Computed values

Calculations on CdTe (P63/mmc) with r2SCAN+D4 (remark: doubtful: it includes the strain energy of another functional's geometry) yield a formation enthalpy of -0.39 eV/atom. When CdTe (F-43m) is measured, the formation enthalpy is -92.5 kJ/mol (single crystal, 298 K).
With DFT-LDA, we obtain for RuVSi (F-43m, No. 216) a formation enthalpy of -0.23 eV/atom.
With GGA-PBEsol, we obtain for SnGe₃S₄ (Cm, No. 8) a formation enthalpy of -0.35 eV/atom.
With GGA-PBEsol, we obtain for tetragonal PbTiO3 (P4mm) a formation enthalpy of -2.41 eV/atom. As measured, it has a formation enthalpy of -286.5 kcal/mol (distorted CaTiO3 type, 298 K).
With r²SCAN, we obtain for FeZnO₂ (P4/mmm, No. 123) a formation enthalpy of -1.31 eV/atom.
Calculations on Zn₂MgO₃ (P6₃mc, No. 186) with GGA-PBEsol yield a formation enthalpy of -1.90 eV/atom.
With r²SCAN, we obtain for Cd₄Sb₂Se (P-6m2, No. 187) a formation enthalpy of -0.16 eV/atom.
With r²SCAN, we obtain for Ir₂Pt₂SiGe₃ (Pm, No. 6) (remark: doubtful: it includes the strain energy of another functional's geometry) a formation enthalpy of -0.53 eV/atom.
With LAK, we obtain for PbGeBr2I2 (R-3m) (remark: doubtful: it includes the strain energy of another functional's geometry) a formation enthalpy of -0.79 eV/atom.
With r²SCAN, we obtain for Mg₃CdS₂Te₂ (Cmm2, No. 35) a formation enthalpy of -1.14 eV/atom.
With GGA-PBEsol, we obtain for Pr2ZnTiO6 (Fm-3m) a formation enthalpy of -2.81 eV/atom.
Calculations on HfZrSi₄ (F222, No. 22) with PET-OMat-S (machine-learned potential) yield a formation enthalpy of -0.51 eV/atom.
Calculations on Ta₃Se₄ (C2/m, No. 12) with GGA-PBEsol (remark: doubtful: it includes the strain energy of another functional's geometry) yield a formation enthalpy of -0.70 eV/atom.
With GGA-PBE, we obtain for TiLa₂CaO₆ (P2₁/c, No. 14) (remark: doubtful: it includes the strain energy of another functional's geometry) a formation enthalpy of -3.25 eV/atom.
With GGA-PBEsol, we obtain for CoNaCl₃ (Cmcm, No. 63) a formation enthalpy of -1.03 eV/atom.
With GGA-PBE, we obtain for Ag5NBr2 (R-3m) (remark: doubtful: it includes the strain energy of another functional's geometry) a formation enthalpy of 0.26 eV/atom.